With r2SCAN, we obtain for Sr3GeN3 in R-3 a direction-averaged hole mass mh (harmonic mean) of 0.944 m0.